With LAK, we obtain for Ni1 Se7 Ta2 in No. 12 (r2SCAN structure, axes b < a < c) (remark: without dispersion, so weakly bound layers or chains may lie too far apart; its Fermi surface is small, so slight doping could change this greatly) a ρ·λ (constant-MFP model, with ρ taken as 3/Tr σ) of 150 ×10⁻¹⁶ Ω m².

With DFT-r2SCAN, we obtain for AlAs (space group F-43m) doped with 3.4×10²⁰ cm⁻³ Ge occupying 1.56% of the As sublattice (periodic array of neutral dopants, at the undoped r2SCAN lattice, no spin-orbit coupling) (remark: not checked against measurements; its carriers are neither clearly free nor bound; the valence band edge is ill-defined) a calculated in-gap impurity band centroid above the valence band edge of 0.08 eV, a calculated low-energy edge of the impurity band in the forbidden gap, measured from the VB top of 0.05 eV, a calculated maximum energy of the in-gap impurity band (IB), referenced to E_v of 0.15 eV, an in-gap impurity band (IB) occupancy of 70 %, a Ge site-projected character of the impurity band (IB) within the bandgap of 17 % and a total projected weight of the in-gap impurity states on Ge's neighbors of 9 %.

Calculations on a Si dangling bond (backed by one Ge, one O and one Si) near the interface of HfO₂/SiO₂ on Si₀.₇₅Ge₀.₂₅(001) strained to Si (0.6 Å into the Si0.75Ge0.25 from interface 1, the upper (001) face of Si0.75Ge0.25 against SiO2, total charge 0, reaction: Si-H + H2S → Si-SH + H2) with RPBE (remark: one path at one site in one model; an end point may not be fully relaxed; the products have a lower arrangement; not checked against measurements) yield an E_a,rev of 2.16 eV.

Calculations on outward O diffusion at the N-terminated (10-11) surface of ε-TaN (the most weakly bound atom of an adsorbed layer of 9.5 O atoms/nm² (8 per cell), with the others left on the surface, from its most stable site 2.15 to 4.3 Å deep to that up to 2.15 Å deep) with RPBE on rescaled rev-vdW-DF2 geometries (remark: not checked against measurements; the layer reconstructs the surface, and other reconstructions may be lower; a whole plane shifted sideways, so it may depend on the slab's size; metastable, as a structure with a displaced host atom lies lower; the saddle leads to a state with a displaced host atom; not the effective barrier, as the route passes a lower minimum that would trap the atom) yield an energy of the saddle point relative to the starting site, without zero-point energy of 0.81 eV.

With DFT-r2SCAN, we obtain for wurtzite Al0.75Sc0.25N with Ca on 8.33% of the cation sites and Hf on 8.33% of the cation sites (stress-free, one quasi-random Al28Sc12Hf4Ca4N48 cell, uniform polarization reversal through the layered hexagonal structure) (remark: the same calculation in r2SCAN+rVV10 missed its lab check; real films switch at far lower fields) an E_c (intrinsic, max. path slope, forward) of 12.6 MV/cm and a backward intrinsic coercive field (maximum-slope estimate from the switching path) of 11.6 MV/cm.

Calculations on an oxygen vacancy close to the interface between SiO₂ and the polar faces of 4H-SiC (model 3) (1.9 Å into the amorphous SiO2 from interface 1, the Si face, (0001), of 4H-SiC against SiO2, total charge 0, reaction: Si-Si + H2 → Si-H + H-Si) with DFT-HSE06 (remark: one path at one site in one model; the reactants have a lower arrangement; not checked against measurements) yield an activation barrier in the forward direction of 1.79 eV and an energy of the final state relative to the initial state of -0.85 eV.

Calculations on the formation of W(s), 2 BCl₃(g) and 3 H₂(g) from WCl₆(g) and B₂H₆(g) with ωB97M(2) with measured sublimation enthalpies (remark: the same calculation in ωB97M-V missed its lab check) yield a reaction enthalpy at 298 K of -2.57 eV.

With DFT-r2SCAN, we obtain for vanadium interstitial in amorphous Ta₅₀Si₂₀N₃₀ (relaxed from the largest voids, mean over sites) (remark: not checked against measurements; a learned potential made the glass; an estimate, as the glass settled further at some sites) a dissolution energy relative to bulk V of -0.43 eV.

With DFT-PBEsol, we obtain for the band of the O-H stretch of OH bonded to Hf and Si (one mode per cell) at the reacting site after the step O-HfBr3* + H2O → O-HfBr2(OH)* + HBr (earlier: HfBr4 binds at O-H and loses Br as HBr) on Q³ α-cristobalite SiO₂(101) surface (4.9 SiOH nm⁻²) (1.6 nm² cell) (remark: not checked against measurements; the product may have lower forms) an integrated IR absorption intensity per cell, polarised along the surface normal of 24 km/mol.

With rev-vdW-DF2, we obtain for Pd substituting for one Co atom at a depth of 0.2 Å in Al/Co-terminated CoAl(110) (remark: this method missed its lab check on pure metals) a substitution energy of Pd for Co relative to solid Pd and ferromagnetic bulk Co of -1.17 eV and a segregation energy ΔE_seg referenced to a like site 4.1 Å beneath the surface (negative values favour this site) of -1.01 eV.

With LAK on r2SCAN geometries, we obtain for GaP (space group F-43m) doped with 7.7×10²⁰ cm⁻³ C occupying 3.12% of the P sublattice (periodic array of neutral dopants, at the undoped r2SCAN lattice, no spin-orbit coupling) (remark: not checked against measurements) a shift of the valence band maximum on doping, referenced to the host atomic cores of 0.052 eV, a VBM spectral weight of 99 %, a percentage contribution of carbon to the valence band maximum (VBM) of 2.4 %, a conduction-band shift ΔE_c relative to the undoped crystal, aligned at the host cores of 0.053 eV, a spectral weight P_Km(k) of the conduction band edge state of 98 % and a proportion of the CBM wavefunction residing on C of 0.4 %.

Calculations on the reaction Ru(tmm)(CO)3* → Ru(CH2C(CH)CH2)(CO)3* + H* on Al-terminated RuAl(100) precovered with 14.9 Al per nm² (1.61 nm² cell, tmm: trimethylenemethane) with RPBE//rev-vdW-DF2 (remark: the surface itself rearranges; the layer is metastable; a lower path, on which other bonds change too, may exist) yield an E_a,app (from the gas-phase reactant) of 1.21 eV.

With G0W0@ωB97X-D3(BJ)//ωB97X-D3(BJ), we obtain for gaseous SiF3(iPr-amd) (name: (N,N'-diisopropylacetamidinato)trifluorosilane) a binding energy of occupied level 1, counted from the highest, with levels of like energy grouped of 8.9 eV, a binding energy of occupied level 2, counted from the highest, with levels of like energy grouped of 11.2 eV, a binding energy of occupied level 3, counted from the highest, with levels of like energy grouped of 12.0 eV, a binding energy of occupied level 4, counted from the highest, with levels of like energy grouped of 12.0 eV, a binding energy of occupied level 5, counted from the highest, with levels of like energy grouped of 12.7 eV and a binding energy of occupied level 6, counted from the highest, with levels of like energy grouped of 12.8 eV.

With PBEsol (partly with r2SCAN force constants) + T-matrix and Boltzmann transport, we obtain for C_O in corundum (Al₂O₃) (neutral, 2 unpaired electrons, 1e20 defects/cm³) (remark: the same calculation in r2SCAN missed its lab check; leaves out scattering by the defect's spin or reorientation) an average defect scattering rate of 2 THz phonons from mass contrast alone of 0.0017 ns⁻¹, an average defect scattering rate of 3 THz phonons from mass contrast alone of 0.0083 ns⁻¹, an average defect scattering rate of 4 THz phonons from mass contrast alone of 0.026 ns⁻¹, an average defect scattering rate of 6 THz phonons from mass contrast alone of 0.14 ns⁻¹, an average defect scattering rate of 8 THz phonons from mass contrast alone of 0.30 ns⁻¹ and an average defect scattering rate of 12 THz phonons from mass contrast alone of 6.7 ns⁻¹.

With LAK with a full core hole on r2SCAN geometries, we obtain for an O atom (of a hydroxyl; neighbours Zn at 2.05 Å (which has 4 O), In at 2.22 Å (5 O), In at 2.25 Å (6 O); H at 0.966 Å; 0.97 Å from the defect) at interstitial H (charge +1; as a hydroxyl; nearest metals Zn at 2.5 Å, In at 2.8 Å, In at 2.8 Å, Ga at 3.0 Å and In at 3.1 Å) in amorphous InGaZnO4 (cooled at 270 K/ps) (remark: such values missed their lab check; a learned potential made the glass) an O K-edge onset energy relative to that of the same atom in the defect-free cell of 2.51 eV and an O K-edge XANES centroid shift (same atom, with defect minus without) of 0.90 eV.

With harmonic transition-state theory on r2SCAN+rVV10//rev-vdW-DF2, we obtain for MoF₆(ads) → MoF₅(ads) + F(ads) on Mo(321) at a CH₃ precoverage of 5.4 nm⁻² (1.11 nm² cell) (remark: the same calculation in rev-vdW-DF2 missed its lab check on clean surfaces' barriers; it may split as it lands; may be too fast, as any rise to the separated fragments isn't counted; further bonds break past the saddle) a 200 °C forward rate constant, log10(k/s⁻¹) of 12.5, a 300 °C forward rate constant, log10(k/s⁻¹) of 12.5 and a 400 °C forward rate constant, log10(k/s⁻¹) of 12.5.